{"compound": "paratellurite (TeO₂)", "method": "DFT-r2SCAN", "coefficient of thermal expansion (CTE) in the a direction at room temperature [ppm/°C]": 19.4, "b-axis CTE at room temperature [ppm/°C]": 19.4, "α_c(300 K) [ppm/°C]": 7.4, "measured": "linear thermal expansion coefficient = 5.5 10⁻⁶/K (paratellurite, single crystal, along c, 293 K)"}
{"compound": "LiMoO₂(PO₄)", "space_group": "P2₁/c, monoclinic", "method": "DFT-r2SCAN", "Li root mean square displacement (1D RMSD) at 298 K [Å]": 0.169, "Mo root mean square displacement (1D RMSD) at 298 K [Å]": 0.076, "P root mean square displacement (1D RMSD) at 298 K [Å]": 0.072, "O root mean square displacement (1D RMSD) at 298 K [Å]": 0.100}
{"compound": "BaP₃", "space_group": "P2₁/c, monoclinic", "system": "electrons", "method": "r²SCAN + SOC", "Seebeck coefficient α for a doping density of 1e+18/cm³ at 900 K [uV/K]": -768, "Seebeck coefficient α for a doping density of 1e+19/cm³ at 900 K [uV/K]": -570, "Seebeck coefficient α for a doping density of 1e+20/cm³ at 900 K [uV/K]": -372, "Seebeck coefficient α for a doping density of 1e+21/cm³ at 900 K [uV/K]": -177}
{"compound": "Sr(HSeO₃)₂", "space_group": "P1̄, triclinic", "system": "holes", "method": "HSE06 + SOC", "Seebeck coefficient α for a doping density of 1e+18/cm³ at 600 K [uV/K]": 716, "Seebeck coefficient α for a doping density of 1e+19/cm³ at 600 K [uV/K]": 517, "Seebeck coefficient α for a doping density of 1e+20/cm³ at 600 K [uV/K]": 321, "Seebeck coefficient α for a doping density of 1e+21/cm³ at 600 K [uV/K]": 136}